Calculated properties

With PBEsol, we obtain for V₃CrB₂ (space group Fmm2) (remark: doubtful: the cell and its end members may not have kept one structure) a ΔH_mix relative to Cr₂B (I4/mcm) and V₂B (I4/mcm) of -3.639 meV/atom.
Calculations on VCr₃B₂ (space group Fmm2) with LAK (remark: doubtful: it includes the strain energy of another functional's geometry) yield a ΔH_mix relative to Cr₂B (I4/mcm) and V₂B (I4/mcm) of -1.662 meV/atom.